Computed values

We ran r2SCAN on a copper–vacancy defect pair (Cu(Zn)–Vac(Zn)) in ZnO (total magnetic moment 2 μB for q = -1 and 1 μB for q = -2, metastable configuration at q = -1) (remark: this method missed its lab check) and found that its transition level above valence band (-1/-2) is 0.85 eV and its transition level below conduction band (-1/-2) is 0.41 eV.
When a lead-for-zinc substitution (Pb(Zn)) in zinc-blende ZnS (net spin moment: 1 μB for charge +1, 0 μB for charge 0) is calculated with r2SCAN (remark: this method missed its lab check), the transition level above valence band (+1/0) is 0.69 eV and the transition level below conduction band (+1/0) is 2.02 eV.
We ran DD-RSH-CAM on Re on Al's site in MgAl2O4 spinel in Fd-3m (remark: spin-orbit coupling matters here, and is left out; less sure for a partly filled d or f shell; the carriers may be the host's own; a charge may not be stable; the host's gap may be too wide) and found that its transition level above valence band (+4/+3) is 0.89 eV and its transition level below conduction band (+4/+3) is 8.35 eV.
When an added Ni atom in a-SiCN:H (H content 39 at.%) (ground-state site in each structural model, averaged over models) is calculated with r²SCAN+rVV10 on r²SCAN geometries (remark: not checked against measurements; the glass is a bond-switching model), the transition level above valence band (+1/0) is 1.03 eV.
When a magnesium–hydrogen defect pair (Mg(Si)–Hᵢ) in 4H-SiC (quasi-cubic (k) Si site, total magnetic moment 2 μB for q = +1 and 1 μB for q = 0, metastable configuration for q = +1) is calculated with DD-r²SCAN, the transition level above valence band (+1/0) is 0.36 eV and the transition level below conduction band (+1/0) is 3.14 eV.
We ran r²SCAN with HSE06 band edges + a polaron self-interaction correction on a scandium-for-zirconium substitution (Sc(Zr)) in HfZrO₄ in Cmmm, #65 (remark: less sure for a partly filled d or f shell; a charge may not be stable; the host's gap may be too narrow; this method missed its lab check) and found that its transition level above valence band (0/-1) is 0.58 eV and its transition level below conduction band (0/-1) is 4.71 eV.
When interstitial Cr in wurtzite BeO in P63mc is calculated with HSE06 (remark: a lower state may be missing; less sure for a partly filled d or f shell; the host's gap may be too narrow; this method missed its lab check), the transition level above valence band (+3/+2) is 3.77 eV, the transition level below conduction band (+3/+2) is 5.80 eV, the transition level above valence band (+2/+1) is 5.15 eV, the transition level below conduction band (+2/+1) is 4.42 eV, the transition level above valence band (-3/-4) is 9.23 eV and the transition level below conduction band (-3/-4) is 0.34 eV.
When gold at an interstitial site (Auᵢ) in ferroelectric LiTaO₃ is calculated with r²SCAN with HSE06 band edges (remark: a lower state may be missing; spin-orbit coupling matters here, and is left out; less sure for a partly filled d or f shell; an unsure finite-size correction; the host's gap is unsure; the guest may have taken a host atom's site), the transition level above valence band (+5/+4) is 1.72 eV and the transition level below conduction band (+5/+4) is 3.71 eV.